Simulation summary

According to HSE06-D3(BJ)//r2SCAN+rVV10, the reaction N-H* + MoOF4 → N-MoOF3* + HF on β-Si3N4(0001) with 6.0 × 10¹⁴ cm⁻² OH and 6.0 × 10¹⁴ cm⁻² NH (supercell area of 1.50 nm²) (remark: r2SCAN+rVV10 missed its lab check on barriers; a lower path may exist; the slab has a lower form) has an apparent barrier (transition state vs. separated reactants) of 1.30 eV.
According to RPBE//r2SCAN+rVV10, the reaction O-H* + MoO2Br2 → O-MoO2Br* + HBr on TiN(111) capped by 1 ML O in the next-layer N positions, with one in three O bearing H (supercell area of 0.93 nm²) (remark: r2SCAN+rVV10 missed its lab check on barriers; the path was followed in a higher electronic state) has an apparent barrier (transition state vs. separated reactants) of 1.08 eV.
At the PBE0-D3(BJ) on r2SCAN+rVV10 geometries level, the reaction Si-Si + HF → Si-F + H-Si of one molecule with one Si-Si bond in silicon-rich hydrogenated amorphous silicon nitride (SiN:H) with 13% H (modelled as Si52N56H16) (at one 2.34 Å bond picked as typical, with the attacked Si bonded to 3 N and 1 Si, and the leaving Si to 3 N and 1 Si at angles of 94°, 101° and 129° to the bond) (remark: barely checked against measurements; the glass is a bond-switching model; other bonds change too; probably about 0.2 eV too low, to judge by coupled cluster on molecules; the highest of 2 saddles) shows a TS energy (relative to the isolated molecule and bare glass) of 1.83 eV and an E_a (from the molecule's lowest state next to the bond) of 2.08 eV.
At the r2SCAN+rVV10 level, the reaction [C8H18O3P]* + Mo(CO)6 → [C8H18O3P]Mo(CO)5* + CO at a full inhibitor layer of octylphosphonic acid (bound by OctPO3H2 → PC8H18O3* + ½ H2; 5.4 per nm²), less one molecule per cell, on clean W(110) (supercell area of 1.48 nm²) (remark: not checked against measurements; from a constrained structure, not a true saddle; the reference layer relaxed to a lower form) shows an apparent barrier (transition state vs. separated reactants) of 4.71 eV and an E_a from the adsorbed state of 5.25 eV.
At the HSE06-D3(BJ)//r2SCAN+rVV10 level, the reaction Ru(tmm)(CO)3 → Ru(tmm)(CO)2* + CO (Ru(tmm)(CO)3 = tricarbonyl(trimethylenemethane)ruthenium) at a full inhibitor layer of pivalic acid (bound by tBuCOOH + OH* → C5H9O2* + H2O; 2.8 per nm²), less one molecule per cell, on amorphous SiO2 with 4.1 OH/nm² (supercell area of 1.45 nm²) (remark: not checked against measurements; one patch of a glass that a learned potential made; the slab has a lower form) shows an apparent barrier (transition state vs. separated reactants) of 1.20 eV, an E_a from the adsorbed state of 1.96 eV, a transition-state destabilization by the inhibitor (positive if raised), inhibited minus uninhibited surface at their respective best sites of 0.26 eV, a reaction energy from the separated reactants to the adsorbed products of 0.76 eV and a ΔE_r for non-interacting reactants going to non-interacting products of 1.07 eV.
According to r2SCAN+rVV10, the reaction Si-O + H2O → Si-OH + H-O of one molecule with one Si-O bond in amorphous Na2Si2O5 (at one 1.67 Å bond picked for a low product, with the attacked Si bonded to 4 O, and the leaving O to 2 Si and 1 Na at angles of 92° and 150° to the bond) (remark: barely checked against measurements; a learned potential made the glass; other bonds change too; probably about 0.2 eV too low, to judge by coupled cluster on molecules; the search is unsure in glasses with a metal) has a TS energy (relative to the isolated molecule and bare glass) of 0.62 eV.
At the optB88-vdW//r2SCAN+rVV10 level, the reaction Ru(dmbd)(CO)3 → Ru(dmbd)(CO)3* (between the inhibitors; Ru(dmbd)(CO)3 = tricarbonyl(2,3-dimethylbutadiene)ruthenium) at a full inhibitor layer of aniline (bound by aniline → C6H6N* + ½ H2; 1.9 per nm²) on bare Ru(0001) (1.57 nm² cell) (remark: not checked against measurements; the top may be a constrained point on the way into the layer) shows an apparent barrier (transition state vs. separated reactants) of -0.53 eV and an E_a from the adsorbed state of 0.41 eV.
At the HSE06-D3(BJ)//r2SCAN+rVV10 level, the reaction Mo(CO)6 → Mo(CO)5* + CO at a full inhibitor layer of HCOOH (bound by HCOOH + OH* → CHO2* + H2O; 4.5 per nm²), less one molecule per cell, on amorphous Al2O3 with 7.2 OH per nm² (1.11 nm² cell) (remark: not checked against measurements; one patch of a glass that a learned potential made; the slab has a lower form) shows an apparent barrier (transition state vs. separated reactants) of 0.70 eV, an E_a from the adsorbed state of 1.44 eV, a reaction energy from the separated reactants to the adsorbed products of 0.57 eV and a ΔE_r for non-interacting reactants going to non-interacting products of 0.77 eV.
At the r2SCAN+rVV10 level, the reaction [C2H5S]* + HfCp(NMe2)3 → NMe2* + [C2H5S]Hf(C5H5)(NMe2)2 (HfCp(NMe2)3 = (cyclopentadienyl)tris(dimethylamido)hafnium) at a full inhibitor layer of ethanethiol (bound by EtSH → C2H5S* + ½ H2; 6.1 per nm²), less one molecule per cell, on clean Cu(111) (supercell area of 1.48 nm²) (remark: not checked against measurements; from a constrained structure, not a true saddle) shows an apparent barrier (transition state vs. separated reactants) of 1.85 eV and an E_a from the adsorbed state of 2.63 eV.
According to optB88-vdW//r2SCAN+rVV10, the reaction CoCp2 → C10H9Co* + H* (by C-H scission; CoCp2 = bis(cyclopentadienyl)cobalt) at a full inhibitor layer of acetylacetone (enol) (bound by Hacac → C5H7O2* + ½ H2; 2.7 per nm²), less one molecule per cell, on bare Co(0001) (1.47 nm² cell) (remark: not checked against measurements; its electronic state is in doubt) has an apparent barrier (transition state vs. separated reactants) of -0.69 eV, an E_a from the adsorbed state of 0.58 eV, a transition-state destabilization by the inhibitor (positive if raised), inhibited minus uninhibited surface at their respective best sites of 0.33 eV and a reaction energy from the separated reactants to the adsorbed products of -1.33 eV.
According to r2SCAN+rVV10, the reaction O-H* + TiCl4 → O-TiCl3* + HCl on amorphous HfO2 with 6.7 OH per nm² (1.19 nm² cell) (remark: this method missed its lab check on barriers; one patch of a glass that a learned potential made) has an apparent barrier (transition state vs. separated reactants) of -1.36 eV.
At the optB88-vdW//r2SCAN+rVV10 level, the reaction [C6H17N2Si]* + MoCp2H2 → H* + [C6H17N2Si]MoH(C5H5)2* (MoCp2H2 = bis(cyclopentadienyl)dihydridomolybdenum) at a full inhibitor layer of bis(dimethylamino)dimethylsilane (bound by SiMe2(NMe2)2 → SiC6H17N2* + ½ H2; 2.0 per nm²) on clean Mo(110) (supercell area of 1.54 nm²) (remark: not checked against measurements; a structure isn't fully relaxed; from a constrained structure, not a true saddle; other bonds change too) shows an apparent barrier (transition state vs. separated reactants) of 2.12 eV and an E_a from the adsorbed state of 2.96 eV.
At the rev-vdW-DF2//r2SCAN+rVV10 level, the reaction O-H* + MoCl5 → O-MoCl4* + HCl at a full inhibitor layer of acetylacetone (enol) (bound by Hacac + OH* → C5H7O2* + H2O; 3.1 per nm²), less one molecule per cell, on amorphous Ta2O5 with 4.7 OH/nm² (supercell area of 1.27 nm²) (remark: not checked against measurements; one patch of a glass that a learned potential made; the slab has a lower form) shows an apparent barrier (transition state vs. separated reactants) of -0.62 eV, an E_a from the adsorbed state of 0.61 eV, a transition-state destabilization by the inhibitor (positive if raised), inhibited minus uninhibited surface at their respective best sites of 1.32 eV, a reaction energy from the separated reactants to the adsorbed products of -1.54 eV and a ΔE_r for non-interacting reactants going to non-interacting products of -1.20 eV.
At the optB88-vdW//r2SCAN+rVV10 level, the reaction C5H7O2* + H2O → Hacac + OH* at a full inhibitor layer of acetylacetone (enol) (bound by Hacac + OH* → C5H7O2* + H2O; 2.8 per nm²) on wurtzite CoO(0001) with 5.7 bridging OH per nm² (a model of native cobalt oxide) (supercell area of 1.40 nm²) (remark: r2SCAN+rVV10 missed its lab check on layers' densities and losses; a higher saddle may lie on the way; a lower path may exist; the saddle may be that of another motion; this method nearly closes the oxide's gap) shows an apparent barrier (transition state vs. separated reactants) of 0.50 eV.